N diffusion along the Σ13 (320)[001] symmetric tilt grain boundary in fcc Cu / r2SCAN (remark: this method missed its lab check) / diffusion barrier of interstitial N along [001] 0.68 eV / diffusion barrier of interstitial N along [2-30] 1.32 eV